| formula | system | theory | remark | result |
|---|---|---|---|---|
| α-cristobalite SiO<sub>2</sub>(101) with 4.9 single Si-OH groups per nm² | reaction O-Ga(NMe2)2* + H → O-Ga(NMe2)* + HNMe2 (ligand's removal by a hydrogen atom; following O-H* + Ga(NMe2)3 → O-Ga(NMe2)2* + HNMe2; the grafted Ga is bonded to one O and one OH of the surface), 1.63 nm² cell | rev-vdW-DF2//r²SCAN+rVV10 | not checked against measurements | adsorption energy before reaction (negative if bound) -0.10 eV; reaction energy (from the separated reactants to the separated products) -1.05 eV; reaction energy (from the separated reactants to the adsorbed products, before desorption) -1.90 eV; desorption energy of the gaseous product 0.85 eV |
| Ge(110) surface with each topmost Ge atom bonded to one H atom | etch step (*Ge)(*GeH)GeF2 + HF(g) → (*GeH)GeF3 + *GeH (HF breaking the Ge-Ge back bond; once the site has reacted with 1 HF), 1.36 nm² cell | rev-vdW-DF2//r²SCAN+rVV10 | not checked against measurements | adsorption energy before reaction (negative if bound) -0.37 eV; reaction energy (from the separated reactants to the product) -0.48 eV |
| Si(111) surface with each topmost Si atom bonded to one H atom | etch step (*Si)3Si(OCH3) + HF(g) → (*Si)2SiF(OCH3) + *SiH (HF breaking the Si-Si back bond), 1.15 nm² cell | HSE06-D3(BJ)//r²SCAN+rVV10 with a ωB97M-V cluster correction | not checked against measurements | adsorption energy before reaction (negative if bound) -0.40 eV; reaction energy (from the separated reactants to the product) -0.57 eV |